Calculated properties

Pd2Si (P-62m), Fe2P-type structure, in shear on (0001) along [-12-10], other stresses relaxed
functional: r²SCAN
strain energy (at 15.4% shear strain): 87.4 meV/atom
strain energy (at 17.5% shear strain): 106.1 meV/atom
strain energy (at 21% shear strain): 133.9 meV/atom

HfO2 (Pca21), N on O's site next to N on O's site, charge +1, spin 1/2, on the O site with 3 Hf at a mean 2.10 Å and the O site with 3 Hf at a mean 2.10 Å, about C1 symmetry, nucleus: Hf with 6 O at 2.10 to 2.31 Å and 1 N at 2.17 Å, 3.04 Å from the atom with the most spin
functional: PBEsol on HSE06 geometries
remark: the electron may be partly the host's own
net spin on the atom (in its Voronoi cell): 0.037 electrons

amorphous InGaO_x (In/Ga = 2/1), O atom (of a hydroxyl; neighbours In at 2.12 Å (which has 6 O), In at 2.17 Å (6 O), In at 2.34 Å (6 O); H at 0.998 Å; 1.0 Å from the defect) at interstitial H (charge +1; as a hydroxyl; nearest metals In at 2.4 Å, In at 2.4 Å, In at 2.7 Å, Ga at 2.7 Å and Ga at 2.9 Å), smeared by 1 eV, energy axis anchored to the peak position measured for ZnO
functional: r2SCAN with a full core hole
remark: not checked against measurements; a learned potential made the glass
peak cross-section of the O K-edge absorption (1st of 4 peaks): 0.76 Mb
peak cross-section of the O K-edge absorption (2nd of 4 peaks): 1.12 Mb
peak cross-section of the O K-edge absorption (3rd of 4 peaks): 1.14 Mb
peak cross-section of the O K-edge absorption (4th of 4 peaks): 0.43 Mb

TiF4* + SiCl3* → TiF3* + SiCl3F* on Si/Ti-terminated C54-phase TiSi2(131), indexed in the a < b < c setting
functional: harmonic transition-state theory on RPBE//rev-vdW-DF2
remark: further bonds break past the saddle
log10 of the forward rate constant in s⁻¹ (200 °C, per site at unit coverages): -2.3
log10 of the forward rate constant in s⁻¹ (300 °C, per site at unit coverages): 0.3
log10 of the forward rate constant in s⁻¹ (400 °C, per site at unit coverages): 2.1
log10 of the backward rate constant in s⁻¹ (300 °C, per site at unit coverages): 9.0

reaction CoCp(CO)2* → CoCp(CO)* + CO* on Co/Si-terminated CoSi(100) precovered with 5.1 CH3 per nm², slab cell with a surface area of 1.56 nm²
functional: harmonic transition-state theory on RPBE//rev-vdW-DF2
remark: may be too fast, as any rise to the separated fragments isn't counted
log10 of the reaction probability per collision from the gas (300 °C, if the layer doesn't block it): -18.2

SiH3SiH2SiH2 adsorbed on Si-terminated IrSi(011) (axes b < a < c) precovered with 7.6 Si per nm², 1.57 nm² cell
functional: rev-vdW-DF2
remark: this method missed its lab check on clean surfaces; an adsorbate has partly split; an adsorbed state may be short-lived
change in adsorption energy from the clean surface (positive if weaker): 1.26 eV

TaB2 (P6/mmm), Au interstitial migration
functional: r²SCAN
remark: not checked against measurements; the ideal crystal is unstable in this method
migration barrier (within the (001) plane): 4.04 eV
upper bound on the migration barrier (in all three dimensions): 5.35 eV
solution energy at the highest saddle (against bulk Au): 12.95 eV
energy of the true interstitial above the lowest form, where it takes a host atom's site: 5.24 eV
migration barrier as a true interstitial, never resting on a host atom's site: 0.14 eV

baddeleyite (ZrO2), Nb incorporated on the Zr sublattice (Nb(Zr)), spin state with total moment 0 μB for defect charge +1 and 1 μB for defect charge 0
functional: r²SCAN
remark: such values missed their lab check
relaxation energy (charge +1, from the geometry of charge 0): 0.80 eV
Huang Rhys factor (charge +1, from the geometry of charge 0): 12
effective phonon energy (charge +1, along the +1/0 configuration coordinate): 57 meV
relaxation energy (charge 0, from the geometry of charge +1): 0.75 eV
Huang Rhys factor (charge 0, from the geometry of charge +1): 12
effective phonon energy (charge 0, along the +1/0 configuration coordinate): 54 meV

BH2OC(CH3)(CHC(CH3)(O))* → acac* + BH2* on Rh(100), acac: acetylacetonate
functional: harmonic transition-state theory on r2SCAN+rVV10//rev-vdW-DF2
remark: the same calculation in rev-vdW-DF2 missed its lab check on barriers; further bonds break past the saddle
log10 of the backward rate constant in s⁻¹ (300 °C, per site at unit coverages): -0.9
log10 of the reaction probability per collision from the gas (300 °C): 0.0

polar Pca2₁ phase of Hf0.5Zr0.5O2 with 12.5 cat.% Eu and compensating vacancies on 3.12% of O sites, unstressed, disorder represented by a single Hf14Zr14Eu4O62 quasirandom cell
functional: PBEsol
remark: not checked against measurements
mean optical permittivity: 5.17

O vacancy in a stack of monoclinic ZrO2(010) sandwiched between TiN(001) electrodes, interface 2, m-ZrO2 side, 9.9 Å from the electrode's surface plane, site bonded to 3 Zr, 9.2×10¹³ /cm²
functional: HSE06
remark: one site in one model; not checked against measurements
scavenging energy to move this site's O into the electrode (negative if favourable) (on an inner site of the electrode's N in its middle plane, which is pushed towards the interface or into it): 7.88 eV

intermediate in the aqueous cleavage of the Ge-H bond of Ge(SiH3)3-H (a cluster model of SiGe) by NH2O⁻, 3 further explicit waters, etchant at 1 mol/L, associative path; at this point: adduct
functional: ωB97M-V/SMD//B3LYP-D4
Ge-H Wiberg bond order (bond to the leaving group): 0.71
intrinsic atomic orbital charge on the central Ge: 0.06 e
intrinsic atomic orbital charge on the leaving H: -0.25 e
Ge-O Wiberg bond order (new bond): 0.24

gaseous SiH3(vinyl), name: vinylsilane
functional: binary-encounter-Bethe (BEB) theory on G0W0 levels//ωB97X-D3(BJ)
remark: not checked against measurements
total electron-impact ionization cross section at 12 eV: 0.220 Å²
total electron-impact ionization cross section at 15 eV: 1.42 Å²
total electron-impact ionization cross section at 20 eV: 3.76 Å²
total electron-impact ionization cross section at 30 eV: 7.07 Å²
total electron-impact ionization cross section at 50 eV: 9.38 Å²
total electron-impact ionization cross section at 70 eV: 9.67 Å²

α-cristobalite SiO2(101) with a single-silanol density of 4.9 nm⁻², band of the antisymmetric N-C stretch of CH3 bonded to N (mixed with the rock of CH3 bonded to N; the lower in wavenumber of 2 such; one mode per cell) at the reacting site after the step O-Mo(NMe2)3* → O-MoH(NMe2)2* + MeN=CH2 (earlier: Mo(NMe2)4 binds at O-H and loses NMe2 as HNMe2), 1.6 nm² per periodic cell
functional: rev-vdW-DF2
remark: not checked against measurements; the product may have lower forms
infrared intensity (per cell, field normal to the surface): 0.1 km/mol

amorphous oxide with a metal composition of In:Ga:Zn = 10:1:1, O atom (neighbours In at 2.15 Å (which has 5 O), In at 2.23 Å (5 O), In at 2.29 Å (6 O), In at 2.33 Å (5 O)), defect-free, melt-quenched sample 6, broadened by 1 eV, energy scale aligned to the experimental peak of ZnO
functional: r2SCAN with a full core hole
remark: not checked against measurements; a learned potential made the glass
peak cross-section of the O K-edge absorption (1st of 2 peaks): 1.21 Mb
peak cross-section of the O K-edge absorption (2nd of 2 peaks): 0.93 Mb

the aqueous oxidation of the Si-Ge bond of Si(GeH3)(OH)F-GeH3 (a cluster model of SiGe) by HO2⁻, 3 further explicit waters, etchant at 1 mol/L, multistep oxidation
functional: ωB97M-V/C-PCM//B3LYP-D4
remark: this method missed its lab check
Gibbs energy of the product complex relative to the separated reactants (25 °C): -490.1 kJ/mol

1.56 at.% Se-substituted Ge (Fd-3m, impurity density 6.8×10²⁰ cm⁻³), ordered array of charge-neutral dopants, undoped r2SCAN cell parameters, dopant point group -43m
functional: r²SCAN
remark: not checked against measurements
mean nearest-neighbor distance of Se: 2.614 Å
displacement of Se from the lattice site: 0.00 Å
mean nearest-neighbor distance of the replaced atom in the undoped host: 2.458 Å

3C-SiC (F-43m), Cu incorporated on the Si sublattice (Cu(Si)), q = -1, 2 unpaired spins
functional: PBEsol
remark: rough, as its electronic state depends on the k-points
distance from Cu to C (the 3 nearest C): 2.00 Å
distance from Cu to C (the 4th nearest C): 2.01 Å

amorphous oxide with a metal composition of In:Ga:Zn = 3:1:1, In atom (bonded to 5 O; to 6 O without the defect; 2.56 Å from the defect) at an O vacancy holding two H (charge 0; as two H on metals; the missing O was bonded to 4 In; nearest metals In at 2.1 Å, In at 2.2 Å, In at 2.4 Å, In at 2.6 Å and In at 3.8 Å)
functional: LAK on r2SCAN geometries
remark: such values missed their lab check, which had only other elements; a learned potential made the glass; the structure isn't a minimum in HSE06
quadrupole coupling C_Q of ¹¹⁵In: -190 MHz

amorphous GaZnO_x (Ga/Zn = 1/1), H atom (neighbours Ga at 1.60 Å (which has 3 O), Zn at 1.73 Å (3 O); nearest O at 2.68 and 2.75 Å) at an O vacancy holding one H (charge +1; as H on metal; the missing O was bonded to 2 Ga and 1 Zn; nearest metals Ga at 1.6 Å, Ga at 2.0 Å, Zn at 2.5 Å, Zn at 3.1 Å and Zn at 3.3 Å)
functional: HSE06 on r2SCAN geometries
remark: such values missed their lab check, which had only other elements; a learned potential made the glass
quadrupole coupling C_Q of ²H: 0.080 MHz
field-gradient asymmetry η: 0.34

amorphous La2Hf2O7 network, reaction La-O + NH3 → La-NH2 + H-O of one molecule with one La-O bond, one 2.41 Å site chosen for low transition-state and product energies, attacked La having 6 O nearest neighbours, leaving O having 1 Hf and 2 La, at angles of 86° and 117° to the bond
functional: rev-vdW-DF2 on r2SCAN+rVV10 geometries
remark: barely checked against measurements; a learned potential made the glass; other bonds change too; probably about 0.2 eV too low, to judge by coupled cluster on molecules; the search is unsure in glasses with a metal; next to no barrier is left with zero-point energy
activation barrier (from the molecule's lowest state beside the bond): 0.18 eV

B substituting for Si at the Σ9 (221)[1-10] symmetric tilt grain boundary in diamond-cubic Si, most stable site, charge -1, one solute atom per 1.33 nm²
functional: r²SCAN
remark: no finite-size charge correction
shortest B-Si distance from the solute: 2.03 Å
Bader charge of the B solute: -1.74 e
Voronoi volume of the B solute: 14.2 Å³

single manganese adatom at a close-packed step of V(110)
functional: transition-state theory on r2SCAN+rVV10 with PBEsol's prefactor
remark: this method missed its lab check on barriers; the program warned about an electronic state; functionals disagree on its spin; only a scale, as the barrier is under 3 kT
rate per path of hopping on the terrace (250 °C): 1.1e+11 s⁻¹
rate per path of hopping on the terrace (400 °C): 2.2e+11 s⁻¹

Ge(111) with every top Ge atom bearing a single H, etch step (*Ge)GeH3 + H(g) → *Ge• + GeH4(g) (H• breaking the last Ge-Ge back bond), 1.25 nm² slab cell
functional: HSE06-D3(BJ)//r2SCAN+rVV10
remark: not checked against measurements
reaction energy (from the separated reactants to the separated products): -0.83 eV
reaction energy (from the separated reactants to the adsorbed products, before desorption): -1.11 eV
desorption energy of the gaseous product: 0.28 eV